| compound | space group | theory | remark | result |
|---|---|---|---|---|
| PtRhTe3 | R-3m | r2SCAN+rVV10 | - | volume 23.6 Å3/atom |
| trigonal Rb<sub>2</sub>PtHgH<sub>6</sub> | P-3m1 | r2SCAN+rVV10 shifted to the HSE06 gap | - | ordinary refractive index at 589 nm 1.80; refractive index n<sub>c</sub> at 589 nm 1.88 |
| rhombohedral BaSr<sub>2</sub>(AsO<sub>4</sub>)<sub>2</sub> | R-3m | r²SCAN | - | bulk modulus B<sub>0</sub> 87 GPa |
| monoclinic Li<sub>10</sub>PbSi<sub>2</sub>O<sub>10</sub> | C2/m | r2SCAN shifted to the HSE06 gap | - | photon energy at which the direct absorption coefficient reaches 1 μm⁻¹ 4.88 eV; calculated absorption edge offset above E<sub>g</sub> 0.88 eV; photon energy at which the direct absorption coefficient reaches 10 μm⁻¹ 4.93 eV; α at 589 nm (direct transitions only) 0.00 per μm; limiting efficiency of a 0.5-micrometre-thick solar cell based on the direct absorption spectrum 0.0 % |
| orthorhombic Ti<sub>2</sub>Zn<sub>5</sub>Si | Pbam | r²SCAN | - | average atomic basin volume of titanium from Bader analysis 10.6 Å^3; average atomic basin volume of zinc from Bader analysis 14.8 Å^3; average atomic basin volume of silicon from Bader analysis 18.6 Å^3 |
| tetragonal Ti<sub>5</sub>SiSb<sub>2</sub> | I4/mcm | r²SCAN | metallic, and in good metals electrons carry most of the heat | K/G 1.80; longitudinal wave speed c<sub>L</sub> 6.09 km/s; transverse speed of sound 3.44 km/s; Debye-averaged speed of sound 3.83 km/s; θ<sub>Debye</sub> 441 K; minimum lattice thermal conductivity κ<sub>min</sub> 1.1 W/(m K) |
| monoclinic Nd<sub>3</sub>Si<sub>2</sub>O<sub>8</sub>Cl | C2/c | r²SCAN | - | shear modulus μ 52.8 GPa; modulus of elasticity 138 GPa; Poisson ratio 0.31; density 5.49 g/cm3; bulk modulus (K) 115 GPa; universal anisotropy 0.24 |
| Tl2CrO4 | C2/m | HSE | - | calculated band gap 3.15 eV |
| RbNaIn2I8 | P-3 | r2SCAN+rVV10 | - | EFG V<sub>zz</sub> (Rb) 0.071 ×10²¹ V/m²; EFG asymmetry (Rb) 0.00; size of the Rb NMR quadrupolar coupling C<sub>Q</sub> 0.228 MHz; highest Rb NQR frequency 0.114 MHz; EFG V<sub>zz</sub> (Na) -0.095 ×10²¹ V/m²; EFG asymmetry (Na) 0.00 |
| tetragonal La<sub>2</sub>CuTi<sub>3</sub>O<sub>10</sub> | I-4m2 | r2SCAN+U | - | average on-site plus induced spin moment μ<sub>s</sub> per Cu 1 Bohr magnetons |
| orthorhombic KAuO<sub>2</sub> | Pmmm | r²SCAN | - | EFG V<sub>zz</sub> (K) 1.36 ×10²¹ V/m²; EFG asymmetry (K) 0.34; size of the K NMR quadrupolar coupling C<sub>Q</sub> 1.99 MHz; highest K NQR frequency 1.01 MHz; EFG V<sub>zz</sub> (O) -14.7 ×10²¹ V/m²; EFG asymmetry (O) 0.36 |
| orthorhombic CsIn<sub>3</sub>O<sub>5</sub> | Pnma | r2SCAN shifted to the HSE06 gap | - | photon energy at which the direct absorption coefficient reaches 1 μm⁻¹ 3.34 eV; calculated absorption edge offset above E<sub>g</sub> 0.28 eV; photon energy at which the direct absorption coefficient reaches 10 μm⁻¹ 4.18 eV; α at 589 nm (direct transitions only) 0.00 per μm; limiting efficiency of a 0.5-micrometre-thick solar cell based on the direct absorption spectrum 2.2 % |